Simulation summary

Crystal	Symmetry	System	Method	Distance between N and its nearest neighbor Si in the +1 charge state [Å]	Distance of the N atom from the lattice site, charge +1 [Å]	Distance between N and its nearest neighbor Si in the 0 charge state [Å]	Distance of the N atom from the lattice site, charge 0 [Å]	Distance between N and its nearest neighbor Si in the -1 charge state [Å]	Distance of the N atom from the lattice site, charge -1 [Å]
GeSi3	P-4m2	N_Ge, ordered alloy	r2SCAN	2.01	0.02	1.84	0.62	1.83	0.80